Simulation summary

formula & system & theory & remark & result \\
\hline
free-standing (110) slab of tetragonal (P42/nmc) ZrO2 with 6 cation layers & hkl in the 3.6 × 3.6 × 5.2 Å cell setting, 1 H2O/26 Å² adsorbed on each face & LDA on r²SCAN+rVV10 geometries & not checked against measurements; it may have no barrier to the lower form; sensitive to the arrangement of H; only metastable & absolute electrostatic potential energy difference between the vacuum regions on either side of the slab 0.09 eV \\
antipolar o-HfO2 (010) film (Pbca, freestanding, 6 cation layers thick) & hkl in the 10.0 × 5.2 × 5.0 Å cell setting, 5 H2O/50 Å² adsorbed on each face & r²SCAN+rVV10 & not checked against measurements; some molecules are loosely bound and turn easily; sensitive to the arrangement of H & absolute electrostatic potential energy difference between the vacuum regions on either side of the slab 0.00 eV; ionization energy shift with respect to the bare film (referenced to the bulk band edge, average of both faces) -3.34 eV \\